DFT results

PbHfZn₂O₆ (space group R3) by GGA-PBEsol => electron effective mass m* 0.26 m0
Zr3TiS8 (space group R-3m), at 1 GPa by rev-vdW-DF2 (remark: doubtful: the gap is so narrow that the bands may be inverted) => electron effective mass m* 0.45 m0